Calculated properties

r2SCAN+D3(BJ) predicts that BeHF (I2<sub>1</sub>2<sub>1</sub>2<sub>1</sub>) (ε<sub>biax</sub> = -3% in the (100) plane) has a calculated smallest direct gap of 7.380 eV.

LDA gives ZrNb2C2 (Immm) a density of states within about 0.2 eV of the Fermi level of 0.315 states/eV per atom.